DFT results

HISS run on C_i near the Al2O3/4H-SiC(0001) interface, 0.6 Å into the amorphous Al2O3 from interface 2, the C face, (000-1), of 4H-SiC against Al2O3, bonded to 1 C + 1 O at charge +2, bonded to 1 Al + 1 C + 1 O at charge -4, Fermi level at the VBM of 4H-SiC, against graphite (remark: one site in one model; not checked against measurements) finished: formation energy (charge +2) = 0.17 eV, formation energy (charge +1) = 1.12 eV
rev-vdW-DF2 run on NH2NH on Ir(111) in the presence of preadsorbed acac (3.1 ligands/nm²), 1.61 nm² cell, acac: acetylacetonate (remark: this method missed its lab check on clean surfaces; the layer rearranges into a higher form than its reference, and a lower one may exist; the layer has a lower arrangement that the search missed; the search may have missed a lower arrangement of the layer) finished: formation energy (against NH3(g) and H2(g)) = 1.04 eV
DFT-HSE06 run on interstitial O near the interface of amorphous Al2O3 on bixbyite In2O3(001), 2.7 Å into the amorphous Al2O3 from interface 2, bonded to 1 Al + 1 In + 1 O at charge +2, bonded to 2 Al + 2 In at charge -2, Fermi level at the VBM of bixbyite In2O3, against O2 molecules (remark: one site in one model; includes a wider rearrangement of the stack; the defect moves or rebonds away from this site; not converged with the cell's size; its depth differs with its charge; not checked against measurements) finished: formation energy (charge -2) = 6.08 eV
HISS run on indium interstitial near the heterointerface of an amorphous Al2O3 film on amorphous InGaZn4O7, 4.6 Å into the amorphous Al2O3 from interface 1, bonded to 5 O at charge +3, bonded to 1 Al + 3 O at charge +1, Fermi level at the VBM of amorphous InGaZn4O7, against tetragonal In (remark: one site in one model; not converged with the cell's size; a hybrid's energy for a metal is a doubtful reference; not checked against measurements) finished: formation energy (charge +2) = -3.96 eV
HSE06 (relaxed in HSE06) run on missing oxygen atom in amorphous In-W-Zn oxide with In, W and Zn in the atomic ratio 3:1:2, mean over sites, Fermi level at the conduction band minimum, against ½O2 (remark: a learned potential made the glass; not checked against measurements; single trapped electrons weren't searched, and may be lower in hybrids; some of its traps are shallow in r2SCAN, and may ionise in a larger cell; at some sites another trap is over 1 eV lower) finished: formation energy (charge 0) = 3.36 eV
DD-PBE0 run on Cl interstitial in 4:1:1 (In:Ga:Zn) amorphous In-Ga-Zn oxide, at a site where it rests at charge -1 as a chloride ion, with Cl bonded to Zn at 2.40 Å, In at 2.55 Å, In at 2.78 Å, In at 2.98 Å, Fermi level at the conduction band minimum, against ½Cl2 (remark: a learned potential made the glass; not checked against measurements; one site in one model; includes a lasting rearrangement of the glass) finished: formation energy (charge -1) = -0.45 eV
r2SCAN+rVV10//rev-vdW-DF2 run on cyclo[CCHCH2CHCHCHCHCH] adsorbed on the mixed Al/Cu termination of θ-CuAl2(101) (remark: the same calculation in rev-vdW-DF2 missed its lab check) finished: formation energy (against CH4(g) and H2(g)) = 9.87 eV
rev-vdW-DF2 run on AlH(CH3) on CH3-covered, Al-terminated RuAl(100) (CH3 coverage 6.5 nm⁻²), slab area 1.07 × 10⁻¹⁴ cm² per cell (remark: this method missed its lab check on clean surfaces) finished: formation energy (against Al(s) and CH4(g)) = 0.51 eV, change in adsorption energy from the clean surface (positive if weaker) = 0.32 eV
optB88-vdW//rev-vdW-DF2 run on O(ads) on Ru(10-15) carrying 1.8 preadsorbed ethylbenzene molecules per square nanometre, 1.69 nm² cell, PhEt: ethylbenzene (remark: the same calculation in rev-vdW-DF2 missed its lab check on clean surfaces) finished: formation energy (against H2O(g) and H2(g)) = -0.90 eV
r2SCAN+rVV10//rev-vdW-DF2 run on CH2C(C)NCCHN on the mixed cobalt/silicon-terminated CoSi2 (110) surface (remark: the same calculation in rev-vdW-DF2 missed its lab check) finished: formation energy (against CH4(g), NH3(g) and H2(g)) = 8.25 eV
optB88-vdW//rev-vdW-DF2 run on ZrBr2 adsorbed on Al-terminated D023-ZrAl3(110) (remark: the same calculation in rev-vdW-DF2 missed its lab check) finished: formation energy (against Zr(s), HBr(g) and H2(g)) = -4.26 eV
HISS run on O interstitial in 1:3:2 (In:Ga:Zn) amorphous In-Ga-Zn oxide, at a site where it rests at charge 0 as a peroxide ion, with O bonded to Ga at 1.88 Å, Zn at 2.05 Å, and O bonded to Zn at 2.13 Å, In at 2.21 Å, Fermi level at the conduction band minimum, against ½O2 (remark: a learned potential made the glass; not checked against measurements, and a related check on crystals missed; a single hole may be bound too weakly; one site in one model) finished: formation energy (charge -1) = -0.18 eV
RPBE//rev-vdW-DF2 run on Mo(N(CH3)2)3 adsorbed on Mo/Si-terminated tetragonal MoSi2(110) (remark: the same calculation in rev-vdW-DF2 missed its lab check) finished: formation energy (against Mo(s), CH4(g), NH3(g) and H2(g)) = 6.95 eV
HISS run on fluorine-on-oxygen substitutional defect in Ga2O3 (amorphous), relative to half a molecule each of F2 and O2, electron chemical potential at the CBM, O site originally bonded to Ga at 1.84, 1.84 and 1.91 Å (remark: a learned potential made the glass; not checked against measurements; one site in one model; may include the glass's own relaxation; includes a lasting rearrangement of the glass) finished: formation energy (charge +1) = 1.18 eV
DFT-HSE06 run on Al2SiO5/GaN(0001) interface with a nearby nitrogen vacancy, 0.8 Å into the GaN from interface 2, the N face, (000-1), of GaN against Al2SiO5, at a site bonded to 3 Ga + 1 Si, Fermi level at the VBM of GaN, against N2 molecules (remark: one site in one model; includes a wider rearrangement of the stack; not checked against measurements) finished: formation energy (charge +3) = -1.73 eV, formation energy (charge +2) = -0.93 eV, formation energy (charge +1) = -0.22 eV, formation energy (charge 0) = 3.26 eV
DFT-HSE06 run on a-In-Y-O (In:Y = 5:1) containing an H_i defect, mean over 5 sites with 3 In around the hydroxyl's O, Fermi level at the conduction band minimum, against ½H2 (remark: a learned potential made the glass; not checked against measurements) finished: formation energy (charge +1) = -0.65 eV